First-principles data

* wurtzite AlN, complex of a calcium-on-aluminum substitution and a zinc-on-aluminum substitution, charge 0, spin 1, about C1 symmetry, nucleus: Al with 4 N at 1.86 to 1.90 Å, 1.9 Å from the atom with the most spin, the higher in isotropic coupling's size of 2 such: DD-PBE0 on HSE06 geometries (remark: the isotropic part lacks core polarization) isotropic ²⁷Al HFCC -13.7 MHz, b(²⁷Al) = (A$_{∥}$ − A$_{iso}$)/2 0.38 MHz